Simulation summary

the PtAu5 (100) surface (space group C2/m, monoclinic) (21.2 Å thick) was studied in EAM (force field), where its surface energy equals 0.33 J/m2.
Within PBE+D3, the CsCl-type RbBr (110) surface (14.4 Å thick) is found to have a calculated band gap of 3.75 eV. Measurements on bulk RbBr (rock salt, Fm-3m) find a band gap of 7.2 eV (mostly low-temperature values).
A two-dimensional structure of InGaSe2 (space group Cm, monoclinic) (1 monolayer) was studied in PBE+D3(BJ) (remark: doubtful), where its electron affinity equals 4.24 eV.
A (001) film of Mo (about 8 Å thick, with Nb for the outermost Mo) was studied in DFT (PBEsol), where its mean distance to the nearest neighbour equals 2.692 Å, its height between the outermost atoms equals 6.196 Å and its distance from a replaced site to the nearest atom of the rest of the film equals 2.686 Å.
Within DFT (PBE), Sc3GaO6 (space group R3, rhombohedral) (remark: doubtful: it includes the strain energy of another functional's geometry) is found to have a formation energy of -3.06 eV/atom.
The (11-20) surface of AlVC2 (space group P3m1) (5.1 Å film) was studied in DFT (PBE), where its surface energy equals 1.75 J/m2.
As_Si (site 1 of 3) in Sn4GeSi3 (space group Pmm2, orthorhombic) (16.7% As-doped) was studied in PBE0 (remark: doubtful: a missing or small moment may come from starting with too little spin, or none), where its calculated gap between filled and empty levels equals 0.000 eV, its net spin moment of the cell equals 0.000 μB and its largest spin moment on one atom equals 0.000 μB.
Within DFT (r2SCAN), Hf substituting for Nb in sulvanite Cu3NbSe4 (space group P-43m) (1 in 4) is found to have a substitution energy of -0.15 eV.